DFT results

| crystal | space group | method | remark | Al₂S₂Se–Al₂Te₂Se mixing energy (I41md endmembers as reference) [meV/atom] |
|---|---|---|---|---|
| Al₂SSeTe | Cc, #9 | HSE06 | doubtful: it includes the strain energy of another functional's geometry | 1.190 |